PET-OMAD-S (machine-learned potential) predicts that In6AlP5As2 (I4mm) has a formation energy per atom of -0.06 eV atom⁻¹.
DFT-r2SCAN gives trigonal Pb2Zn2S3Se (P3m1, trigonal) a formation energy per atom of -0.65 eV atom⁻¹.
DFT-PBE gives orthorhombic ScPb2NbO6 (Amm2, orthorhombic) a formation energy per atom of -2.29 eV atom⁻¹.
MACE-MPA-0 (machine-learned potential) gives Ge2S3Te (Ima2) a formation energy per atom of -0.09 eV atom⁻¹.